DFT results

Formula & Space group & Functional & Result \\
\hline
calcium iridium oxide (CaIr₂O₆) & #62 & DFT-r2SCAN & 3d-projected local density of states at the Fermi level per eV per calcium atom 0.027; 5d-projected local density of states at the Fermi level per eV per iridium atom 0.64; 2p-projected local density of states at the Fermi level per eV per oxygen atom 0.18 \\
thorium americium oxide (Th₄AmO₁₀) & #139 & DFT-r2SCAN & 6d-projected local density of states at the Fermi level per eV per thorium atom 0.002; 5f-projected local density of states at the Fermi level per eV per thorium atom 0.004; 6d-projected local density of states at the Fermi level per eV per americium atom 0.018; 5f-projected local density of states at the Fermi level per eV per americium atom 1.23; 2p-projected local density of states at the Fermi level per eV per oxygen atom 0.032 \\